Computed values

PBEsol run on BiSiTe₃, neutral Si-on-Bi antisite defect (SiBi) in a sheet, 30 atoms/cell (remark: doubtful) finished: work function Φ = 4.75 eV
HSE06+D3(BJ) run on Cl₆Na₂Zr in R3̄, rhombohedral (remark: doubtful: it includes the strain energy of another functional's geometry) finished: formation energy from the elements = -2.08 eV/atom; vs experiment: Cl6Na2Zr (P-3m1): formation enthalpy -1835 kJ/mol, or -2.113 eV/atom (298 K)
HSE06 run on BiMnSe₃ in P2₁/m, monoclinic, (100) surface, 12.0 Å slab finished: calculated band-gap energy = 0.00 eV
PBEsol run on BGaP₂ in Pmc2₁, orthorhombic, neutral interstitial Ga (Gaᵢ), 32 atoms/cell (remark: doubtful) finished: net spin magnetisation per cell = 0.171 μ_B, maximum spin magnetic moment on a single atom = 0.016 μ_B
PBEsol run on AlSi₂Y in P3̄m1, trigonal (remark: without LO-TO splitting) finished: maximum zone-center phonon frequency (no LO-TO splitting) = 396 1/cm
r2SCAN run on Au₂Mg₂Y in I4/mmm, tetragonal finished: calculated band-gap energy = 0.00 eV
HSE06 run on Co₅Fe₂Si in Pbam, orthorhombic finished: N(E) within ~0.4 eV of E_F = 0.311 states/eV per atom, electron spin polarization in an energy window around E_F = -27.13 %, maximum spin magnetic moment on a single atom = 3.235 μ_B
r2SCAN+SOC run on CaGe₂Ir₂ in I4/mmm, tetragonal finished: N(E) within ~0.4 eV of E_F = 0.284 states/eV per atom
HSE06 run on S₂Si, thin (010)-oriented layer, with a thickness of about 12 Å finished: calculated smallest direct gap = 3.655 eV
PET-OMAD-S (machine-learned potential) run on Ag₅Al₇Cu₂ in P6̄m2, hexagonal finished: elastic stiffness constant C44 = 44.33 GPa, Poisson's ratio (Hill) = 0.334
HSE06 run on MgLaNiAl, (110) film, about 8 Å thick (on the ordered crystal's own axes), with Tl for the outermost Al finished: N(E) within ~0.2 eV of E_F = 0.583 states/eV per atom
PBEsol run on paramelaconite (Cu₄O₃), Ge at the Cu position (GeCu) (4-fold site), 1-in-16 replacement (remark: doubtful: it relaxed to a cell whose proportions differ from the given one's by over 8%) finished: substitution energy E_sub = -0.90 eV
sX-LDA run on Br₂Pb₃S₂ in C2/m, monoclinic, (110) surface, 8.0 Å slab finished: calculated smallest direct gap = 2.547 eV
r2SCAN run on BPdPt₂ in Cmcm, orthorhombic, (100) surface, 8.4 Å slab finished: N(E) within ~0.2 eV of E_F = 0.528 states/eV per atom
PBEsol run on BPd₆Zn₂ in Fm3̄m, cubic finished: N(E) within ~0.2 eV of E_F = 0.531 states/eV per atom, shear modulus (VRH average) = 52.49 GPa, Hill-averaged Young's modulus = 143.6 GPa, elastic stiffness constant C11 = 229.0 GPa, elastic stiffness constant C12 = 156.6 GPa, elastic stiffness constant C44 = 67.35 GPa
r2SCAN run on Al₂Cu₅Ga in I4/mmm, tetragonal finished: formation energy from the elements = -0.17 eV/atom